| crystal | space group | system | functional | remark | mean density of states in a window of roughly ±0.4 eV centred on E_F [states/eV per atom] |
|---|---|---|---|---|---|
| AlGaHf | P4/nmm, tetragonal | Si dopant on a Ga site, on 1 of 8 sublattice sites | SCAN | - | 0.389 |
| CHf4N15Nb4Zr8 | Cm, monoclinic | - | r²SCAN | - | 0.354 |
| HfPtSi | P21/m, monoclinic | - | vdW-DF3-opt1 | - | 0.287 |
| Ba3Nb2S7 | I4/mmm, tetragonal | neutral vacancy on the S sublattice (site 1 of 3), 24-atom host supercell | r2SCAN+SOC | doubtful: the average over energy may be far from the value at the Fermi level itself, and can even change the other way | 0.465 |